Relaxed structures from a DFT study of a free-standing (001) film of 6 cation layers cut from monoclinic (P21/c) Hf0.5Zr0.5O2; Hf and Zr in alternate planes, 2×1 cell, bare, doped with 2 Lu for Hf and 1 O vacancy per 53 Å² cell

They can include metastable forms, forms that only their symmetry keeps from distorting, and reference structures, such as a clean host or a free molecule. Many lattices were held, and may come from another functional. Learned potentials proposed many of the starting structures, and made any amorphous part.

A film (10 Hf, 2 Lu, 47 O and 12 Zr atoms), relaxed in r2SCAN+rVV10:
71
Lattice="10.2174 0 0 0 5.2076 0 0 0 29.4" pbc="T T F"
O 9.24 1.486 7.006
O 6.887 4.337 7.085
O 4.028 4.405 7.125
O 1.089 4.112 7.254
Zr 5.492 3.393 8.036
Hf 8.064 0.365 8.055
Zr 0.129 2.688 8.15
Hf 2.569 4.863 8.363
O 6.716 1.747 8.627
O 1.677 1.504 8.675
O 8.954 3.981 9.172
O 3.888 3.602 9.5
O 3.857 0.947 9.645
O 9.126 1.349 9.675
O 6.339 4.05 9.84
O 1.269 3.833 9.906
Hf 2.626 2.313 10.546
Hf 7.609 2.491 10.487
Zr 9.965 5.002 10.877
Zr 4.814 4.974 10.969
O 1.276 1.054 11.382
O 6.371 1.164 11.357
O 8.365 3.92 11.834
O 3.245 3.863 11.982
O 3.682 1.315 12.236
O 8.785 1.34 12.18
O 0.537 4.189 12.682
O 5.685 4.182 12.748
Hf 7.273 0.262 13.133
Hf 2.144 0.202 13.172
Zr 9.498 2.807 13.524
Zr 4.37 2.827 13.605
O 0.914 1.606 13.962
O 6.002 1.609 13.987
O 7.919 3.933 14.492
O 2.801 3.939 14.572
O 3.259 1.26 14.849
O 8.37 1.276 14.761
O 0.076 3.556 15.365
O 5.148 3.551 15.499
Hf 1.705 2.371 15.797
Hf 6.839 2.389 15.764
Zr 9.082 4.997 16.148
Zr 3.918 5.004 16.258
O 0.506 0.946 16.554
O 5.585 0.968 16.602
O 7.464 3.922 17.131
O 2.388 3.841 17.182
O 7.961 1.38 17.339
O 2.802 1.306 17.473
O 9.881 4.225 17.957
Hf 6.469 0.276 18.378
O 4.637 4.377 18.361
Hf 1.28 0.165 18.464
Zr 8.622 2.865 18.783
Zr 3.412 2.767 18.897
O 0.006 1.575 19.159
O 5.092 1.524 19.288
O 7.009 3.982 19.711
O 2 3.944 19.801
O 7.588 1.337 19.931
O 2.41 1.273 20.118
Lu 4.106 0.093 20.638
O 9.419 3.692 20.56
Lu 0.663 2.277 20.993
O 4.292 3.264 20.971
Zr 6.158 2.516 21.135
Zr 8.153 5.039 21.419
O 5.802 0.669 21.79
O 9.659 0.931 22.028
O 7.278 3.52 22.394

A film (10 Hf, 2 Lu, 47 O and 12 Zr atoms), relaxed in r2SCAN+rVV10:
71
Lattice="10.2174 0 0 0 5.2076 0 0 0 29.4" pbc="T T F"
O 9.187 1.503 7.007
O 3.974 4.422 7.128
O 6.832 4.355 7.089
O 1.034 4.132 7.256
Zr 5.438 3.41 8.04
Hf 8.011 0.383 8.057
Zr 0.076 2.706 8.15
Hf 2.515 4.883 8.364
O 6.664 1.765 8.629
O 1.626 1.525 8.675
O 8.901 3.999 9.174
O 3.835 3.623 9.503
O 3.805 0.967 9.647
O 9.076 1.368 9.675
O 6.286 4.067 9.844
O 1.216 3.853 9.908
Hf 2.574 2.333 10.547
Hf 7.559 2.511 10.489
Zr 9.912 5.023 10.879
Zr 4.762 4.994 10.972
O 1.224 1.075 11.383
O 6.319 1.185 11.358
O 8.312 3.943 11.836
O 3.192 3.884 11.984
O 3.63 1.337 12.238
O 8.733 1.364 12.18
O 0.483 4.214 12.686
O 5.631 4.207 12.752
Hf 7.22 0.287 13.134
Hf 2.091 0.226 13.173
Zr 9.444 2.833 13.527
Zr 4.316 2.85 13.607
O 0.862 1.633 13.962
O 5.951 1.635 13.987
O 7.866 3.961 14.494
O 2.748 3.966 14.574
O 8.318 1.303 14.762
O 3.207 1.287 14.85
O 0.022 3.582 15.368
O 5.094 3.576 15.503
Hf 1.653 2.399 15.797
Hf 6.787 2.418 15.764
Zr 9.03 5.026 16.149
Zr 3.866 5.032 16.259
O 0.455 0.972 16.553
O 5.534 0.995 16.601
O 7.411 3.952 17.132
O 2.335 3.87 17.182
O 7.909 1.411 17.339
O 2.75 1.335 17.472
O 9.827 4.257 17.96
Hf 6.418 0.307 18.377
O 4.582 4.409 18.365
Hf 1.228 0.195 18.464
Zr 8.569 2.896 18.786
Zr 3.359 2.796 18.895
O 10.172 1.607 19.158
O 5.041 1.556 19.284
O 6.956 4.012 19.712
O 1.948 3.974 19.8
O 7.536 1.367 19.931
O 2.358 1.303 20.116
Lu 4.054 0.119 20.63
O 9.367 3.722 20.562
Lu 0.612 2.306 20.993
O 4.238 3.291 20.968
Zr 6.104 2.543 21.134
Zr 8.099 5.067 21.419
O 5.749 0.696 21.784
O 9.606 0.961 22.026
O 7.224 3.548 22.393

A film (10 Hf, 2 Lu, 47 O and 12 Zr atoms), relaxed in r2SCAN+rVV10:
71
Lattice="10.2174 0 0 0 5.2076 0 0 0 29.4" pbc="T T F"
O 9.152 1.485 7.002
O 6.822 4.364 7.019
O 3.96 4.468 7.089
O 1.046 4.075 7.217
Zr 5.419 3.432 7.972
Hf 7.954 0.382 8.051
Zr 0.032 2.7 8.131
Hf 2.49 4.876 8.335
O 6.618 1.789 8.6
O 1.53 1.478 8.724
O 8.893 4.017 9.129
O 3.813 3.607 9.457
O 3.754 0.966 9.605
O 9.015 1.383 9.675
O 6.282 4.131 9.746
O 1.205 3.876 9.884
Hf 2.537 2.33 10.523
Hf 7.512 2.544 10.464
Zr 9.907 5.041 10.847
Zr 4.743 5.001 10.916
O 6.285 1.205 11.32
O 1.156 1.151 11.462
O 8.327 3.973 11.767
O 3.185 3.887 11.942
O 3.595 1.311 12.19
O 8.701 1.392 12.19
O 5.682 4.129 12.603
O 0.507 4.161 12.629
Hf 7.215 0.267 13.092
Hf 2.055 0.226 13.173
Zr 4.324 2.838 13.517
Zr 9.447 2.843 13.526
O 5.902 1.544 13.956
O 0.727 1.48 14.161
O 7.933 3.986 14.407
O 2.763 3.942 14.518
O 3.161 1.302 14.784
O 8.294 1.342 14.779
O 5.183 3.639 15.277
O 0.13 3.744 15.339
Hf 6.743 2.367 15.73
Hf 1.637 2.41 15.832
Zr 3.929 5.014 16.12
Zr 9.061 5.091 16.164
O 5.473 1.04 16.593
O 0.248 1.478 17.035
O 7.544 3.847 16.969
O 2.412 3.871 17.133
O 7.788 1.243 17.333
O 2.85 1.315 17.395
O 4.817 4.117 17.915
O 9.784 4.446 18.014
Lu 1.413 0.05 18.434
Zr 6.444 0.085 18.381
Lu 8.78 2.689 18.517
Zr 3.667 2.695 18.734
O 5.217 1.471 19.266
O 7.274 3.776 19.593
O 2.213 3.755 19.788
O 7.624 1.096 20.133
O 2.444 1.2 20.177
O 9.811 3.3 20.408
O 4.674 3.621 20.581
Hf 6.162 2.326 21.03
Zr 8.56 4.729 21.111
Hf 1.183 2.458 21.211
Zr 3.446 4.921 21.358
O 10.2 0.801 21.534
O 4.901 1.007 21.947
O 7.375 3.539 22.162
O 2.254 3.652 22.398

A film (10 Hf, 2 Lu, 47 O and 12 Zr atoms), relaxed in r2SCAN+rVV10:
71
Lattice="10.2174 0 0 0 5.2076 0 0 0 29.2" pbc="T T F"
O 9.106 1.427 6.986
O 6.792 4.315 6.979
O 3.92 4.385 7.044
O 1.007 4.018 7.177
Zr 5.391 3.379 7.929
Hf 7.912 0.322 8.037
Zr 0.004 2.642 8.098
Hf 2.457 4.812 8.294
O 6.573 1.734 8.586
O 1.514 1.422 8.663
O 8.871 3.964 9.102
O 3.803 3.553 9.424
O 3.739 0.904 9.55
O 8.974 1.333 9.664
O 6.272 4.101 9.696
O 1.188 3.806 9.836
Hf 7.463 2.49 10.436
Hf 2.524 2.266 10.472
Zr 9.876 4.971 10.817
Zr 4.722 4.947 10.878
O 6.255 1.157 11.338
O 1.155 1.062 11.38
O 8.316 3.869 11.748
O 3.179 3.821 11.913
O 3.592 1.251 12.133
O 8.683 1.262 12.191
O 5.693 4.027 12.526
O 0.5 4.091 12.57
Hf 2.055 0.16 13.108
Hf 7.168 0.195 13.093
Zr 4.317 2.78 13.495
Zr 9.443 2.759 13.457
O 5.842 1.43 14.033
O 0.762 1.457 14.008
O 7.91 3.897 14.388
O 2.766 3.898 14.512
O 3.175 1.261 14.715
O 8.236 1.262 14.788
O 0.112 3.63 15.226
O 5.234 3.683 15.174
Hf 6.716 2.363 15.74
Hf 1.645 2.326 15.754
Zr 9.047 4.95 16.06
Zr 3.885 4.957 16.126
O 0.273 1.114 16.661
O 5.336 1.306 16.851
O 7.513 3.826 16.994
O 2.739 1.158 17.246
O 2.454 3.732 17.172
O 7.845 1.236 17.436
O 4.925 4.125 17.743
O 9.902 4.022 17.805
Lu 1.243 0.115 18.319
Zr 6.431 0.041 18.403
Lu 3.924 2.429 18.463
Zr 8.755 2.686 18.672
O 10.201 1.432 19.389
O 5.109 1.069 19.594
O 7.343 3.842 19.625
O 2.48 1.234 20.035
O 7.595 1.254 20.263
O 4.743 3.616 20.353
O 9.82 3.688 20.461
Hf 0.915 2.265 21.01
Zr 3.794 0.012 21.062
Hf 6.162 2.459 21.149
O 2.238 3.847 21.345
Zr 8.582 4.979 21.302
O 9.991 1.044 22.096
O 4.973 1.19 22.18
O 7.3 3.745 22.221

A film (10 Hf, 2 Lu, 47 O and 12 Zr atoms), relaxed in r2SCAN+rVV10:
71
Lattice="10.2174 0 0 0 5.2076 0 0 0 29.3" pbc="T T F"
O 9.116 1.42 7.012
O 6.796 4.288 7.039
O 3.931 4.379 7.096
O 1.006 4.017 7.222
Zr 5.392 3.354 7.988
Hf 7.929 0.31 8.064
Zr 0.009 2.631 8.137
Hf 2.461 4.803 8.338
O 6.587 1.707 8.625
O 1.522 1.417 8.703
O 8.864 3.944 9.152
O 3.792 3.535 9.463
O 3.732 0.89 9.617
O 8.991 1.313 9.683
O 6.258 4.053 9.768
O 1.182 3.797 9.879
Hf 2.515 2.257 10.528
Hf 7.481 2.459 10.482
Zr 4.714 4.922 10.928
Zr 9.873 4.958 10.858
O 1.141 1.054 11.433
O 6.248 1.138 11.365
O 8.296 3.871 11.812
O 3.171 3.802 11.943
O 3.57 1.231 12.212
O 8.672 1.282 12.189
O 5.666 4.043 12.611
O 0.49 4.072 12.604
Hf 7.174 0.197 13.121
Hf 2.028 0.144 13.166
Zr 4.315 2.763 13.536
Zr 9.413 2.762 13.512
O 5.862 1.45 14.028
O 0.719 1.43 14.092
O 2.764 3.875 14.507
O 7.877 3.899 14.489
O 3.122 1.244 14.822
O 8.265 1.256 14.764
O 0.103 3.662 15.242
O 5.201 3.624 15.271
Hf 6.742 2.316 15.788
Hf 1.595 2.356 15.791
Zr 3.912 4.938 16.133
Zr 8.983 4.954 16.153
O 5.376 1.096 16.683
O 0.212 1.303 16.907
O 2.379 3.808 17.082
O 7.544 3.735 17.175
O 7.832 1.161 17.287
O 2.726 1.222 17.485
O 9.995 4.139 17.805
O 4.779 4.013 17.861
Lu 6.341 0.115 18.354
Zr 1.293 0.042 18.456
Lu 9.012 2.427 18.505
Zr 3.608 2.692 18.735
O 5.077 1.439 19.415
O 10.199 1.08 19.649
O 2.205 3.857 19.696
O 7.572 1.242 20.066
O 2.468 1.269 20.32
O 9.832 3.622 20.409
O 4.667 3.677 20.519
Hf 5.998 2.264 21.04
Zr 8.879 0.02 21.1
Hf 1.028 2.467 21.209
O 7.313 3.856 21.351
Zr 3.441 4.98 21.359
O 4.866 1.04 22.133
O 10.05 1.195 22.231
O 2.161 3.752 22.288

A film (10 Hf, 2 Lu, 47 O and 12 Zr atoms), relaxed in r2SCAN+rVV10:
71
Lattice="10.2174 0 0 0 5.2076 0 0 0 29.3" pbc="T T F"
O 9.069 1.467 7.005
O 6.754 4.359 6.994
O 3.882 4.425 7.057
O 0.975 4.053 7.194
Zr 5.353 3.423 7.945
Hf 7.871 0.365 8.056
Zr 10.181 2.684 8.117
Hf 2.421 4.854 8.31
O 6.536 1.781 8.603
O 1.464 1.456 8.7
O 8.837 4.01 9.113
O 3.766 3.596 9.441
O 3.701 0.949 9.557
O 8.935 1.379 9.681
O 6.238 4.153 9.707
O 1.154 3.857 9.854
Hf 2.487 2.309 10.487
Hf 7.428 2.541 10.452
Zr 9.844 5.022 10.831
Zr 4.688 4.997 10.892
O 1.106 1.13 11.427
O 6.218 1.211 11.352
O 8.289 3.923 11.749
O 3.143 3.873 11.928
O 3.557 1.299 12.131
O 8.644 1.317 12.206
O 5.658 4.083 12.542
O 0.472 4.127 12.585
Hf 2.024 0.203 13.124
Hf 7.132 0.251 13.11
Zr 4.28 2.823 13.504
Zr 9.411 2.804 13.47
O 0.689 1.45 14.09
O 5.821 1.496 14.052
O 7.888 3.934 14.366
O 2.72 3.936 14.522
O 3.143 1.309 14.682
O 8.207 1.313 14.809
O 5.179 3.725 15.192
O 0.07 3.699 15.254
Hf 1.6 2.381 15.747
Hf 6.708 2.459 15.757
Zr 3.897 5.03 16.13
Zr 9 5.02 16.092
O 5.309 1.379 16.845
O 0.169 1.264 16.854
O 7.352 4.098 16.864
O 2.686 1.21 17.149
O 2.422 3.783 17.148
O 7.806 1.423 17.442
O 9.819 3.999 17.857
O 4.838 4.268 17.867
Lu 1.262 0.098 18.27
Zr 6.45 0.15 18.415
Lu 3.84 2.482 18.409
Zr 8.948 2.493 18.805
O 7.421 3.797 19.507
O 5.128 1.308 19.58
O 10.072 0.939 19.665
O 2.441 1.326 19.792
O 7.57 1.233 20.172
O 10.075 3.417 20.63
O 4.482 3.759 20.657
Hf 6.196 2.64 21.049
Zr 3.92 0.451 21.194
Zr 8.634 4.882 21.162
Hf 0.882 1.722 21.263
O 5.334 1.323 22.208
O 7.35 3.797 22.153
O 9.722 0.823 22.297
O 2.36 0.885 22.306

A film (10 Hf, 2 Lu, 47 O and 12 Zr atoms), relaxed in r2SCAN+rVV10:
71
Lattice="10.2174 0 0 0 5.2076 0 0 0 29.3" pbc="T T F"
O 6.64 4.503 7.007
O 8.906 1.603 7.193
O 3.736 4.661 7.219
O 1.01 3.823 7.393
Zr 5.223 3.581 7.937
Hf 7.644 0.51 8.198
Zr 9.972 2.74 8.4
Hf 2.264 4.847 8.529
O 6.27 1.928 8.736
O 8.834 4.319 9.135
O 0.99 1.251 9.304
O 3.62 3.578 9.541
O 6.134 4.372 9.644
O 3.466 0.978 9.673
O 8.625 1.616 9.838
O 1.043 3.873 10.103
Hf 7.068 2.691 10.642
Hf 2.32 2.326 10.709
Zr 9.76 0.094 10.901
Zr 4.582 5.043 10.941
O 6.021 1.209 11.475
O 8.372 3.892 11.709
O 3.126 3.852 12.043
O 0.92 1.595 12.08
O 3.465 1.202 12.201
O 8.474 1.217 12.23
O 5.796 3.841 12.292
O 0.374 4.468 12.752
Zr 7.155 0.057 13.161
Zr 2.125 5.201 13.237
Lu 9.487 2.722 13.316
Lu 4.417 2.656 13.545
O 5.9 1.26 14.178
O 7.941 3.8 14.463
O 2.856 3.846 14.647
O 2.985 1.221 14.832
O 8.427 1.152 14.838
O 0.188 3.35 15.255
O 5.351 3.621 15.305
Hf 6.926 2.292 15.757
Hf 1.822 2.455 15.98
Zr 9.169 4.84 16.066
Zr 4.121 4.96 16.159
O 0.624 0.84 16.445
O 5.596 1.071 16.731
O 7.638 3.789 17.098
O 2.573 3.895 17.203
O 8.039 1.231 17.481
O 2.884 1.334 17.568
O 10.052 4.094 17.908
O 4.929 4.162 17.985
Hf 1.366 0.157 18.42
Hf 6.494 0.203 18.462
Zr 8.749 2.77 18.764
Zr 3.69 2.797 18.859
O 0.178 1.567 19.211
O 5.266 1.551 19.343
O 7.291 3.934 19.69
O 2.182 3.958 19.724
O 7.616 1.266 20.24
O 2.512 1.284 20.298
O 9.706 3.661 20.556
O 4.598 3.661 20.658
Hf 0.954 2.404 21.125
Hf 6.063 2.379 21.176
Zr 8.461 4.935 21.379
Zr 3.332 4.957 21.437
O 4.893 1.022 22.047
O 9.997 1.026 21.964
O 7.245 3.64 22.281
O 2.084 3.655 22.293

A film (10 Hf, 2 Lu, 47 O and 12 Zr atoms), relaxed in r2SCAN+rVV10:
71
Lattice="10.2174 0 0 0 5.2076 0 0 0 29.3" pbc="T T F"
O 6.562 4.488 7.01
O 8.845 1.557 7.228
O 3.651 4.651 7.228
O 0.942 3.769 7.424
Zr 5.139 3.571 7.935
Hf 7.561 0.477 8.223
Zr 9.904 2.694 8.439
Hf 2.188 4.818 8.551
O 6.19 1.915 8.738
O 8.755 4.279 9.156
O 0.894 1.194 9.371
O 3.545 3.559 9.548
O 6.047 4.365 9.637
O 3.386 0.961 9.688
O 8.531 1.578 9.87
O 0.978 3.834 10.116
Hf 6.965 2.682 10.624
Hf 2.294 2.321 10.777
Zr 9.739 0.066 10.883
Zr 4.485 5.026 10.971
O 6.003 1.16 11.487
O 8.324 3.826 11.713
O 0.815 1.645 12.138
O 3.111 3.807 12.063
O 3.429 1.194 12.212
O 8.472 1.206 12.283
O 5.78 3.809 12.271
O 0.263 4.4 12.688
Zr 7.107 0.021 13.147
Zr 9.482 2.736 13.242
Lu 2.075 5.182 13.341
Lu 4.401 2.625 13.552
O 5.939 1.253 14.182
O 8.018 3.772 14.409
O 2.942 3.792 14.718
O 8.49 1.152 14.834
O 3.109 1.208 14.916
O 0.249 3.286 15.116
O 5.467 3.651 15.253
Hf 6.964 2.271 15.75
Hf 1.896 2.438 15.983
Zr 9.24 4.816 16.026
Zr 4.181 4.93 16.145
O 0.696 0.784 16.393
O 5.659 1.066 16.741
O 7.73 3.755 17.059
O 2.656 3.864 17.223
O 8.118 1.185 17.471
O 2.924 1.308 17.596
O 10.166 3.999 17.818
O 5.023 4.115 17.967
Hf 1.432 0.103 18.406
Hf 6.561 0.176 18.454
Zr 8.833 2.731 18.732
Zr 3.768 2.769 18.859
O 0.244 1.508 19.2
O 5.332 1.509 19.352
O 2.265 3.937 19.726
O 7.385 3.902 19.656
O 7.689 1.238 20.224
O 2.592 1.269 20.323
O 9.808 3.653 20.499
O 4.686 3.642 20.653
Hf 1.035 2.386 21.118
Hf 6.143 2.35 21.171
Zr 8.552 4.91 21.346
Zr 3.416 4.937 21.438
O 10.066 1.014 21.952
O 4.979 1 22.056
O 2.155 3.64 22.29
O 7.342 3.617 22.254

A film (10 Hf, 2 Lu, 47 O and 12 Zr atoms), relaxed in r2SCAN+rVV10:
71
Lattice="10.2174 0 0 0 5.2076 0 0 0 29.3" pbc="T T F"
O 6.7 4.44 7.017
O 8.99 1.585 7.116
O 3.823 4.677 7.231
O 1.076 3.852 7.347
Zr 5.272 3.549 7.966
Hf 7.738 0.489 8.123
Zr 10.048 2.737 8.329
Hf 2.322 4.864 8.505
O 6.341 1.866 8.691
O 8.883 4.286 9.092
O 1.068 1.279 9.233
O 3.647 3.574 9.53
O 3.503 0.965 9.718
O 6.152 4.277 9.702
O 8.71 1.594 9.752
O 1.092 3.897 10.065
Hf 7.175 2.596 10.596
Hf 2.358 2.343 10.717
Zr 9.819 0.076 10.869
Zr 4.599 5.017 10.955
O 6.057 1.177 11.437
O 8.289 3.961 11.676
O 0.909 1.631 12.006
O 8.443 1.318 12.141
O 3.167 3.832 12.061
O 3.549 1.274 12.245
O 5.73 3.878 12.457
O 0.289 4.492 12.664
Zr 7.199 0.098 13.116
Lu 2.095 0.043 13.263
Lu 9.514 2.76 13.252
Zr 4.397 2.704 13.549
O 5.904 1.374 14.095
O 7.972 3.819 14.445
O 2.944 3.81 14.657
O 8.426 1.15 14.779
O 3.11 1.256 14.885
O 0.247 3.372 15.203
O 5.366 3.618 15.284
Hf 6.966 2.32 15.717
Hf 1.867 2.467 15.972
Zr 9.202 4.846 16.016
Zr 4.136 4.978 16.158
O 0.669 0.841 16.39
O 5.657 1.055 16.671
O 7.666 3.809 17.067
O 2.595 3.909 17.204
O 8.087 1.254 17.44
O 2.912 1.345 17.575
O 10.08 4.107 17.867
O 4.958 4.186 17.98
Hf 1.385 0.166 18.398
Hf 6.536 0.223 18.423
Zr 8.78 2.787 18.734
Zr 3.718 2.819 18.855
O 0.219 1.593 19.183
O 5.313 1.583 19.299
O 2.212 3.994 19.718
O 7.325 3.956 19.66
O 7.659 1.289 20.199
O 2.554 1.322 20.305
O 9.744 3.692 20.521
O 4.625 3.673 20.65
Hf 0.987 2.434 21.11
Hf 6.105 2.4 21.142
Zr 8.495 4.958 21.348
Zr 3.365 4.981 21.425
O 10.024 1.054 21.938
O 4.947 1.035 22.014
O 2.11 3.684 22.283
O 7.287 3.656 22.25
